We ran PBEsol on ScZr$_{3}$ (space group Pm$\bar{3}$m) (+3.38% [110]/[001] shear strain) (remark: doubtful: it includes the strain energy of another functional's geometry) and found that its energy relative to the unstrained cell is 3.533 meV/atom.

We ran LDA on Cu2ZnGeTe4 (space group I-42m) and found that its volume is 26 Å³/atom.

We ran PBE+D3(BJ) on SnSTe (space group P6$_{3}$mc) (lattice fixed to that of WSTe) and found that its calculated band gap is 0.0 eV.

We ran PBEsol on ordered CsPbCl$_{1.5}$Br$_{1.5}$ (space group P$\bar{4}$m2) (+1% equibiaxial strain in (001)) and found that its hole mass (harmonic mean over directions) is 0.162 m_e, its energy relative to the unstrained cell is 1.222 meV/atom and its mean in-plane stress, positive in tension is 0.563 GPa.

When NbWS$_{2}$Se$_{2}$ (space group P3m1) is calculated with vdW-DF2, the density of states at the Fermi level is 0.506 states/eV per atom.

We ran PET-OMAD-S (machine-learned potential) on PbZrS (space group P4/nmm) and found that its volume is 21 Å³/atom.

When ordered W$_{0.5}$Mo$_{0.5}$SSe (space group P3m1) (-2% equibiaxial strain in (0001)) is calculated with PBE+D3(BJ), the lattice constant a is 3.149 Å, the lattice constant c is 25.05 Å, the density is 7.745 g/cm³, the mean distance to the nearest neighbour is 2.435 Å, the shortest distance from Mo to its first shell of neighbours is 2.391 Å and the longest distance from Mo to its first shell of neighbours is 2.512 Å.

We ran PBEsol on ordered Sn$_{0.5}$Si$_{0.5}$O$_{2}$ (space group Cmmm) (+0.5% equibiaxial strain in (010)) and found that its static permittivity is 13.

We ran GLLB-SC on BaTiO3 (space group Amm2) (+0.75% biaxial strain in the (010) plane) (remark: doubtful) and found that its hole mass (harmonic mean over directions) is 1.389 m_e.

We ran PBEsol on ordered InGa$_{0.5}$Al$_{0.5}$Se$_{3}$ (space group R3) (+2.25% strain along the [0001] axis, no transverse cell relaxation) and found that its energy relative to the unstrained cell is 3.712 meV/atom and its uniaxial stress, positive in tension is 2.334 GPa.

We ran PBEsol on Al$_{2}$In$_{3}$BN$_{6}$ (space group Cm) and found that its mean distance from the In site to its 4 nearest neighbours is 2.105 Å.

We ran PBEsol on In2CdMnCl6 (space group R3) and found that its density is 3.652 g/cm³, its mean distance to the nearest neighbour is 2.607 Å, its lattice constant a is 6.680 Å, its lattice constant c is 21.52 Å and its mean distance from the In site to its first shell of neighbours is 3.107 Å.